Ga<sub>3</sub>Ta<sub>5</sub> (space group No. 140)
functional: DFT (r2SCAN)
modulus of elasticity in shear: 111 GPa
Young's modulus of elasticity: 281 GPa

InY<sub>2</sub>N (space group No. 194)
functional: DFT (r2SCAN)
modulus of elasticity in shear: 56 GPa
Young's modulus of elasticity: 138 GPa

Bi<sub>2</sub>MnEr<sub>6</sub> (space group No. 189)
functional: r2SCAN+rVV10
modulus of elasticity in shear: 36 GPa
Young's modulus of elasticity: 90 GPa

Ag4TeSe2 (space group P1)
functional: r2SCAN+rVV10
modulus of elasticity in shear: 12 GPa
Young's modulus of elasticity: 33 GPa

FeSbO4 (space group I41md)
functional: r2SCAN+U
modulus of elasticity in shear: 103 GPa
Young's modulus of elasticity: 265 GPa

SnCdAg<sub>2</sub>SeS<sub>3</sub> (space group No. 7)
functional: DFT (r2SCAN)
modulus of elasticity in shear: 13 GPa
Young's modulus of elasticity: 37 GPa

Sn<sub>2</sub>Ge<sub>4</sub>Te<sub>7</sub> (space group No. 166)
functional: r2SCAN+rVV10
modulus of elasticity in shear: 13 GPa
Young's modulus of elasticity: 36 GPa

Zn<sub>16</sub>AgY<sub>2</sub> (space group No. 160)
functional: DFT (r2SCAN)
modulus of elasticity in shear: 55 GPa
Young's modulus of elasticity: 138 GPa

Gd2O3 (space group Ia-3)
functional: DFT (r2SCAN)
modulus of elasticity in shear: 59 GPa
Young's modulus of elasticity: 155 GPa
experimental value: shear modulus 55 GPa (cubic, 293 K), Young's modulus 124 GPa (cubic)

Pd<sub>5</sub>Te<sub>6</sub> (space group No. 12)
functional: DFT (r2SCAN)
modulus of elasticity in shear: 19 GPa
Young's modulus of elasticity: 51 GPa

(H3O)4AgHfF12 (space group P-1)
functional: r2SCAN+rVV10
modulus of elasticity in shear: 10 GPa
Young's modulus of elasticity: 25 GPa

SnHgCu<sub>2</sub>SeS<sub>3</sub> (space group No. 8)
functional: DFT (r2SCAN)
modulus of elasticity in shear: 24 GPa
Young's modulus of elasticity: 64 GPa

Ru<sub>11</sub>PdO<sub>48</sub> (space group No. 5)
functional: r2SCAN+rVV10
modulus of elasticity in shear: 12 GPa
Young's modulus of elasticity: 28 GPa

TaLaSi<sub>3</sub> (space group No. 194)
functional: DFT (r2SCAN)
modulus of elasticity in shear: 83 GPa
Young's modulus of elasticity: 204 GPa

Y2Ir2O7 (space group Fd-3m)
functional: r2SCAN+rVV10
modulus of elasticity in shear: 94 GPa
Young's modulus of elasticity: 247 GPa

chalcopyrite magnesium silicon arsenide
functional: r2SCAN+rVV10
modulus of elasticity in shear: 32 GPa
Young's modulus of elasticity: 82 GPa

CdGe<sub>2</sub>O<sub>5</sub> (space group No. 2)
functional: r2SCAN+rVV10
modulus of elasticity in shear: 68 GPa
Young's modulus of elasticity: 177 GPa

CoCaOS (space group No. 186)
functional: r2SCAN+U
modulus of elasticity in shear: 36 GPa
Young's modulus of elasticity: 94 GPa

FeTc<sub>3</sub>Sc<sub>2</sub> (space group No. 194)
functional: DFT (r2SCAN)
modulus of elasticity in shear: 55 GPa
Young's modulus of elasticity: 149 GPa

Mo<sub>3</sub>In<sub>17</sub>FeO<sub>36</sub> (space group No. 1)
functional: DFT (r2SCAN)
modulus of elasticity in shear: 62 GPa
Young's modulus of elasticity: 165 GPa

NbTi<sub>2</sub>O<sub>6</sub> (space group No. 136)
functional: DFT (r2SCAN)
modulus of elasticity in shear: 107 GPa
Young's modulus of elasticity: 277 GPa

InZnCa (space group No. 62)
functional: DFT (r2SCAN)
modulus of elasticity in shear: 33 GPa
Young's modulus of elasticity: 81 GPa

Zn<sub>2</sub>Na<sub>2</sub>O<sub>3</sub> (space group No. 96)
functional: DFT (r2SCAN)
modulus of elasticity in shear: 33 GPa
Young's modulus of elasticity: 87 GPa

Na2PtH2F8 (space group C2/m)
functional: DFT (r2SCAN)
modulus of elasticity in shear: 18 GPa
Young's modulus of elasticity: 46 GPa

Cu3AsTe4 (space group P-43m)
functional: DFT (r2SCAN)
modulus of elasticity in shear: 18 GPa
Young's modulus of elasticity: 50 GPa

RhCr<sub>7</sub>Nd<sub>8</sub>O<sub>24</sub> (space group No. 2)
functional: r2SCAN+U
modulus of elasticity in shear: 93 GPa
Young's modulus of elasticity: 242 GPa

ZnNiGd (space group No. 189)
functional: DFT (r2SCAN)
modulus of elasticity in shear: 34 GPa
Young's modulus of elasticity: 90 GPa

In<sub>3</sub>Te<sub>2</sub> (space group No. 164)
functional: DFT (r2SCAN)
modulus of elasticity in shear: 4 GPa
Young's modulus of elasticity: 11 GPa

Ga<sub>2</sub>Fe<sub>5</sub>Si (space group No. 123)
functional: DFT (r2SCAN)
modulus of elasticity in shear: 42 GPa
Young's modulus of elasticity: 115 GPa

Co<sub>7</sub>CdSr<sub>16</sub>Te<sub>8</sub>O<sub>48</sub> (space group No. 2)
functional: r2SCAN+U
modulus of elasticity in shear: 59 GPa
Young's modulus of elasticity: 154 GPa

W<sub>7</sub>Ta (space group No. 229)
functional: DFT (r2SCAN)
modulus of elasticity in shear: 144 GPa
Young's modulus of elasticity: 375 GPa

K2WSe4 (space group Pnma)
functional: r2SCAN+rVV10
modulus of elasticity in shear: 9 GPa
Young's modulus of elasticity: 23 GPa